When a surface Al atom (bonded to 3 N, and to C of the adsorbate; 1.7 Å below the adsorbate-free surface's top heavy atom) beside intact adsorbed AlMe2Cl on AlN(0001), with three F for every four top Al atoms (coverage 1.00 per nm²) is calculated with HSE06 ΔSCF on r²SCAN+rVV10 geometries (remark: its lab check passed, but had no case like this; the slab has an unscreened polarization field; the slab's own field lowers the top's lines by roughly 0.55 eV against the substrate's; its calibration, in a metal, may not carry over; at best metastable, as a reacted form is lower; a bond of the surface opens), the Al 2p3/2 core ionization energy (relative to the vacuum level of the surface with no adsorbate, calibrated using one experimental peak) is 80.09 eV.
We ran PBEsol ΔSCF on r²SCAN+rVV10 geometries on an Al atom (in AlCl2; bonded to 2 Cl, and to 3 Cu of the surface) of the adsorbed product of the step AlCl3 → AlCl2* + Cl* on clean Cu(111) surface (adsorbed at an areal density of 1.14/nm²) (remark: its lab check passed, but had no case like this; its calibration, in a metal, may not carry over; the product may have lower forms) and found that its EB(Al 2p3/2) (EF = 0, calibrated to one experimental line) is 73.52 eV.
When a surface Al atom (bonded to 8 Al, and to Co of the adsorbate; 0.1 Å below the adsorbate-free surface's top heavy atom; one of 2 alike) beside the adsorbed product of the step Co(C5H5)(CO)* → Co(C5H5)* + CO* (earlier: CoCp(CO)2 dissociates at its bond to CO) on clean Al(111) surface (adsorbed at an areal density of 0.91/nm²) is calculated with r²SCAN ΔSCF on r²SCAN+rVV10 geometries (remark: its lab check passed, but had no case like this; the product may have lower forms), the EB(Al 2p3/2) (EF = 0, calibrated to one experimental line) is 72.28 eV, the ΔEB(Al 2p3/2) relative to the substrate line is -0.37 eV, the initial-state contribution to the Al 2p3/2 core-level shift relative to the substrate peak is -0.44 eV and the Al 2p3/2 core-level shift from the substrate line (final-state part only) is 0.07 eV.
We ran PBEsol ΔSCF on r²SCAN+rVV10 geometries on a surface Al atom (bonded to 5 O; 2.5 Å below the adsorbate-free surface's top heavy atom) beside intact adsorbed RuCp2 on clean surface of Al2O3 in the amorphous phase (adsorbed at an areal density of 0.90/nm²) (remark: its lab check passed, but had no case like this; one small patch, and a learned potential made the glass; its calibration, in a metal, may not carry over; a bond of the surface opens) and found that its Al 2p3/2 core ionization energy (relative to the vacuum level of the surface with no adsorbate, calibrated using one experimental peak) is 79.93 eV.
We ran PBEsol ΔSCF on r²SCAN+rVV10 geometries on an Al atom (bonded to N, and to 3 Rh of the surface) of intact adsorbed AlH3(NMe3) on clean Rh(111) surface (adsorbed at an areal density of 1.01/nm²) (remark: its lab check passed, but had no case like this; partly dissociated, with a bond stretched by over 18%; its calibration, in a metal, may not carry over) and found that its EB(Al 2p3/2) (EF = 0, calibrated to one experimental line) is 73.23 eV.
When an Al atom (in C4H10Al; bonded to 2 C, and to 2 F of the surface) of reacted AlEt3 (split into C4H10AlF (with F from the slab, on F) and C2H5 (on Si)) on F-terminated Si(100)-(2×1) (one F per dimer atom) (adsorbed at an areal density of 0.85/nm²) is calculated with HSE06 ΔSCF on r²SCAN+rVV10 geometries (remark: its lab check passed, but had no case like this; its calibration, in a metal, may not carry over; other products may be lower), the Al 2p3/2 core ionization energy (relative to the vacuum level of the surface with no adsorbate, calibrated using one experimental peak) is 79.49 eV.
We ran HSE06 ΔSCF on r²SCAN+rVV10 geometries on an Al atom (in C4H10AlO; bonded to O and C, and to 2 O of the surface) of the adsorbed product of the step O-H* + AlMe2(OiPr) → O-AlMe(OiPr)* + CH4 on hydroxylated hexagonal La2O3(0001), with 10.0 OH per nm² (coverage 0.83 per nm²) (remark: its lab check passed, but had no case like this; one of several forms of this termination; the surface is metastable, as it has a lower form; its calibration, in a metal, may not carry over; the product may have lower forms; a little less sure, as it converged slowly) and found that its Al 2p3/2 core ionization energy (relative to the vacuum level of the surface with no adsorbate, calibrated using one experimental peak) is 76.75 eV.
When an Al atom (bonded to 3 Cl, and to O of the surface) of intact adsorbed AlCl3 on bare α-quartz SiO2(0001), closed by siloxane bridges (adsorbed at an areal density of 0.70/nm²) is calculated with r²SCAN ΔSCF on r²SCAN+rVV10 geometries (remark: its lab check passed, but had no case like this; its calibration, in a metal, may not carry over), the Al 2p3/2 core ionization energy (relative to the vacuum level of the surface with no adsorbate, calibrated using one experimental peak) is 80.83 eV.
When an Al atom (bonded to 3 Cl, and to O of the surface) of intact adsorbed AlCl3 on HfO2(-111) (monoclinic, clean surface) (adsorbed at an areal density of 0.76/nm²) is calculated with PBEsol ΔSCF on r²SCAN+rVV10 geometries (remark: its lab check passed, but had no case like this; its calibration, in a metal, may not carry over), the Al 2p3/2 core ionization energy (relative to the vacuum level of the surface with no adsorbate, calibrated using one experimental peak) is 79.70 eV.